Computed values

TiGeSi [Cmcm]; DFT (r2SCAN); PDOS(E_F) of titanium 3d orbitals per eV per atom of Ti: 0.51; PDOS(E_F) of germanium 4s orbitals per eV per atom of Ge: 0.004; PDOS(E_F) of germanium 4p orbitals per eV per atom of Ge: 0.057; PDOS(E_F) of silicon 3p orbitals per eV per atom of Si: 0.074
Ho6Cu16Al7 [Fm-3m]; DFT (r2SCAN); PDOS(E_F) of holmium 5d orbitals per eV per atom of Ho: 0.93; PDOS(E_F) of copper 3d orbitals per eV per atom of Cu: 0.12; PDOS(E_F) of aluminum 3p orbitals per eV per atom of Al: 0.49
Hf3SiN [Cmcm]; DFT (r2SCAN); PDOS(E_F) of hafnium 5d orbitals per eV per atom of Hf: 0.55; PDOS(E_F) of silicon 3p orbitals per eV per atom of Si: 0.15; PDOS(E_F) of nitrogen 2p orbitals per eV per atom of N: 0.060
PdV2Te6 [C2/m]; r²SCAN+rVV10; PDOS(E_F) of palladium 4d orbitals per eV per atom of Pd: 0.088; PDOS(E_F) of vanadium 3d orbitals per eV per atom of V: 1.72; PDOS(E_F) of tellurium 5s orbitals per eV per atom of Te: 0.010; PDOS(E_F) of tellurium 5p orbitals per eV per atom of Te: 0.33
Ba3MgSn [P21/c]; DFT (r2SCAN); PDOS(E_F) of barium 5d orbitals per eV per atom of Ba: 0.69; PDOS(E_F) of tin 5s orbitals per eV per atom of Sn: 0.015; PDOS(E_F) of tin 5p orbitals per eV per atom of Sn: 0.22
ZrCu4Si2 [P42/mnm]; DFT (r2SCAN); PDOS(E_F) of zirconium 4d orbitals per eV per atom of Zr: 0.89; PDOS(E_F) of copper 3d orbitals per eV per atom of Cu: 0.11; PDOS(E_F) of silicon 3p orbitals per eV per atom of Si: 0.31
Sr2ZnPtO6 [C2/m]; DFT (r2SCAN); PDOS(E_F) of strontium 4d orbitals per eV per atom of Sr: 0.065; PDOS(E_F) of zinc 3d orbitals per eV per atom of Zn: 0.041; PDOS(E_F) of platinum 5d orbitals per eV per atom of Pt: 1.19; PDOS(E_F) of oxygen 2p orbitals per eV per atom of O: 0.36
Hf4Ru12C3 [P4/mmm]; DFT (r2SCAN); PDOS(E_F) of hafnium 5d orbitals per eV per atom of Hf: 0.29; PDOS(E_F) of ruthenium 4d orbitals per eV per atom of Ru: 0.63; PDOS(E_F) of carbon 2p orbitals per eV per atom of C: 0.039
Ti3CTe3 [P2_1/m]; DFT (r2SCAN); PDOS(E_F) of titanium 3d orbitals per eV per atom of Ti: 0.64; PDOS(E_F) of carbon 2p orbitals per eV per atom of C: 0.034; PDOS(E_F) of tellurium 5s orbitals per eV per atom of Te: 0.005; PDOS(E_F) of tellurium 5p orbitals per eV per atom of Te: 0.18
CaZr5N6 [C2/m]; DFT (r2SCAN); PDOS(E_F) of calcium 3d orbitals per eV per atom of Ca: 0.093; PDOS(E_F) of zirconium 4d orbitals per eV per atom of Zr: 0.47; PDOS(E_F) of nitrogen 2p orbitals per eV per atom of N: 0.097
Pd6Zn5Sb [Cmmm]; DFT (r2SCAN); PDOS(E_F) of palladium 4d orbitals per eV per atom of Pd: 0.27; PDOS(E_F) of zinc 3d orbitals per eV per atom of Zn: 0.007; PDOS(E_F) of antimony 5s orbitals per eV per atom of Sb: 0.081; PDOS(E_F) of antimony 5p orbitals per eV per atom of Sb: 0.67
Ba2FeNi2N2 [Cmce]; DFT (r2SCAN); PDOS(E_F) of barium 5d orbitals per eV per atom of Ba: 0.32; PDOS(E_F) of iron 3d orbitals per eV per atom of Fe: 0.13; PDOS(E_F) of nickel 3d orbitals per eV per atom of Ni: 0.51; PDOS(E_F) of nitrogen 2p orbitals per eV per atom of N: 0.18
Y6CoIn2 [Fm-3m]; DFT (r2SCAN); PDOS(E_F) of yttrium 4d orbitals per eV per atom of Y: 0.81; PDOS(E_F) of cobalt 3d orbitals per eV per atom of Co: 0.17; PDOS(E_F) of indium 5s orbitals per eV per atom of In: 0.017; PDOS(E_F) of indium 5p orbitals per eV per atom of In: 0.48
ScCoIr2B2 [Cmmm]; DFT (r2SCAN); PDOS(E_F) of scandium 3d orbitals per eV per atom of Sc: 0.21; PDOS(E_F) of cobalt 3d orbitals per eV per atom of Co: 0.50; PDOS(E_F) of iridium 5d orbitals per eV per atom of Ir: 0.16; PDOS(E_F) of boron 2p orbitals per eV per atom of B: 0.10
Sc2HgTl [Fm-3m]; DFT (r2SCAN); PDOS(E_F) of scandium 3d orbitals per eV per atom of Sc: 0.84; PDOS(E_F) of mercury 5d orbitals per eV per atom of Hg: 0.017; PDOS(E_F) of thallium 6s orbitals per eV per atom of Tl: 0.021; PDOS(E_F) of thallium 6p orbitals per eV per atom of Tl: 0.098
Ta2NbIr3 [Imma]; DFT (r2SCAN); PDOS(E_F) of tantalum 5d orbitals per eV per atom of Ta: 0.96; PDOS(E_F) of niobium 4d orbitals per eV per atom of Nb: 0.64; PDOS(E_F) of iridium 5d orbitals per eV per atom of Ir: 0.35
Ir2Zn3 [C2/m]; DFT (r2SCAN); PDOS(E_F) of iridium 5d orbitals per eV per atom of Ir: 0.64; PDOS(E_F) of zinc 3d orbitals per eV per atom of Zn: 0.014
Ca3CuGa3Ge2 [P-62m]; DFT (r2SCAN); PDOS(E_F) of calcium 3d orbitals per eV per atom of Ca: 0.14; PDOS(E_F) of copper 3d orbitals per eV per atom of Cu: 0.066; PDOS(E_F) of gallium 4s orbitals per eV per atom of Ga: 0.061; PDOS(E_F) of gallium 4p orbitals per eV per atom of Ga: 0.17; PDOS(E_F) of germanium 4s orbitals per eV per atom of Ge: 0.023; PDOS(E_F) of germanium 4p orbitals per eV per atom of Ge: 0.20
Ba2NiPd3Sn4 [P-4m2]; DFT (r2SCAN); PDOS(E_F) of barium 5d orbitals per eV per atom of Ba: 0.55; PDOS(E_F) of nickel 3d orbitals per eV per atom of Ni: 0.77; PDOS(E_F) of palladium 4d orbitals per eV per atom of Pd: 0.25; PDOS(E_F) of tin 5s orbitals per eV per atom of Sn: 0.053; PDOS(E_F) of tin 5p orbitals per eV per atom of Sn: 0.64
Ca3Ag7Al2 [R-3m]; DFT (r2SCAN); PDOS(E_F) of calcium 3d orbitals per eV per atom of Ca: 0.45; PDOS(E_F) of silver 4d orbitals per eV per atom of Ag: 0.045; PDOS(E_F) of aluminum 3p orbitals per eV per atom of Al: 0.46
Ba3Au2 [P-3m1]; DFT (r2SCAN); PDOS(E_F) of barium 5d orbitals per eV per atom of Ba: 0.74; PDOS(E_F) of gold 5d orbitals per eV per atom of Au: 0.030
La4Sb2TeS [Imma]; r²SCAN+rVV10; PDOS(E_F) of sulfur 3p orbitals per eV per atom of S: 0.045
RbI2Br4 [Fddd]; r²SCAN+rVV10; PDOS(E_F) of iodine 5p orbitals per eV per atom of I: 0.86; PDOS(E_F) of bromine 4p orbitals per eV per atom of Br: 0.40
Y3Co4Al12 [P6_3/mmc]; DFT (r2SCAN); PDOS(E_F) of yttrium 4d orbitals per eV per atom of Y: 0.56; PDOS(E_F) of cobalt 3d orbitals per eV per atom of Co: 0.47; PDOS(E_F) of aluminum 3p orbitals per eV per atom of Al: 0.11